Computed values

We ran MS2 on Co substituting for Ni (6-fold site) in LaFeNi4 (P-6m2) (12.5% Co) and found that its electronic DOS in a window of about ±0.4 eV centered on the Fermi energy is 0.819 states/eV per atom, its spin polarisation near the Fermi level is -55.44 %, its total spin magnetic moment of the cell is 9.398 μB and its maximum local spin moment is 2.769 μB.
We ran PET-OMat-S (machine-learned potential) on Ni3PtGeSi3 (Pm, monoclinic) and found that its isotropic shear modulus μ (Hill approximation) is 60.12 GPa and its E_VRH is 159.9 GPa.
When Sc2YInO6 (R3) is calculated with LDA, the transverse wave speed cT in a polycrystalline solid is 3.723 km s⁻¹ and the Debye temperature ΘD from the average sound velocity is 540.0 K.
When a two-dimensional (2D) nanosheet of Fe2SeS is calculated with MACE-MPA-0 (machine-learned potential) (remark: doubtful: the cell and its end members may not have kept one structure), the mixing energy relative to isostructural FeS and FeSe sheets is 11.64 meV atom⁻¹.
We ran HSEsol on a neutral Te-on-Se antisite defect (TeSe) (site 3 of 3) in Ga2In2Se3Te (R3m, rhombohedral) (32-atom simulation cell) and found that its theoretical largest Eg near the Fermi energy is 0.729 eV and its theoretical HOMO-LUMO gap is 0.729 eV.
We ran SevenNet-l3i5 (machine-learned potential) on W2VTiO10 (Pmm2, orthorhombic) and found that its highest zone-center phonon frequency of the computed cell is 946.4 cm^-1.
When a sheet of HfVS4 (P2/m) (2 layers) is calculated with LDA, the electronic DOS in a window of about ±0.2 eV centered on the Fermi energy is 0.550 states/eV per atom, the spin polarisation near the Fermi level is 65.64 % and the maximum local spin moment is 0.856 μB.
When P at the N position (PN) in rock-salt InN (sublattice concentration 1/16) is calculated with PBE, the electronic DOS in a window of about ±0.4 eV centered on the Fermi energy is 0.064 states/eV per atom.
We ran r²SCAN on PdTeSe (P213, cubic) and found that its electronic DOS in a window of about ±0.4 eV centered on the Fermi energy is 0.531 states/eV per atom and its mixing enthalpy with respect to Pa-3 PdSe2 and Pa-3 PdTe2 is -5.924 meV atom⁻¹.
When Li3Sb (Immm, orthorhombic) is calculated with HSE06@PBE, the theoretical Eg is 1.18 eV. In the lab, Li3Sb (α, Na3As type, P63/mmc) shows a band gap of 1.0 eV (thermal gap, approximate).
We ran non-SCC DFTB+LJ (tight binding) on BN (P-6m2) (remark: doubtful) and found that its conduction-band effective mass is 0.78 m_0.
When a two-dimensional (2D) nanosheet of BiSbSeTe2 (R3m, rhombohedral) (layer count 1) is calculated with LDA (remark: doubtful), the E_vac − E_CBM is 4.74 eV.
We ran PBE on Pb6S5Se (C2/m, monoclinic) and found that its formation energy from the elements is -0.56 eV/atom.
We ran HSE06@PBE on a neutral interstitial O atom (O_i) in W2S3Se (P3m1, trigonal) (24-atom simulation cell) and found that its theoretical largest Eg near the Fermi energy is 1.158 eV and its theoretical HOMO-LUMO gap is 1.158 eV.
When YLaCl6 (P-6, hexagonal) is calculated with PBEsol, the Debye temperature ΘD from the average sound velocity is 266.4 K.
We ran PBEsol on a (001)-oriented Zr2N surface (P42/mnm, tetragonal) (8.2-Å-thick slab) and found that its surface energy γ is 2.47 J/m².
When a (11-20)-oriented TiZrN2 surface (R-3m, rhombohedral) (9.3-Å-thick slab) is calculated with PBE, the E_vac − EF is 2.71 eV.
We ran LDA on a neutral Al interstitial in wurtzite AlAs (P63mc) (36-atom cell, Al-rich) (remark: doubtful: it includes the strain energy of another functional's geometry) and found that its E_form is 2.68 eV.
When a (100)-oriented TiZrSi2 surface (Pmn21, orthorhombic) (7.4-Å-thick slab) is calculated with PBE, the electronic DOS in a window of about ±0.2 eV centered on the Fermi energy is 0.598 states/eV per atom.
When P at the C position (PC) (site 3 of 5) in Ta2NbTi2C5 (R3m, rhombohedral) (5% P doping) is calculated with PBEsol, the electronic DOS in a window of about ±0.4 eV centered on the Fermi energy is 0.310 states/eV per atom.
When a (100)-oriented ScInO3 surface (C2/m, monoclinic) (11.5-Å-thick slab) is calculated with LDA (remark: doubtful: it includes the strain energy of another functional's geometry), the surface energy γ is 1.33 J/m².
When Ga at the Ge position (GaGe) (3-fold site) in SnGe2SeTe2 (P3m1, trigonal) (sublattice concentration 1/8) is calculated with r²SCAN (remark: doubtful), the theoretical largest Eg near the Fermi energy is 0.272 eV.
When Mn3Mg2O8 (C2/m, monoclinic) is calculated with r²SCAN, the theoretical Eg is 1.80 eV.
We ran PBEsol on a (11-20)-oriented CdMgSe2 surface (R3m, rhombohedral) (8.6-Å-thick slab) and found that its ionization potential (IP) is 6.01 eV.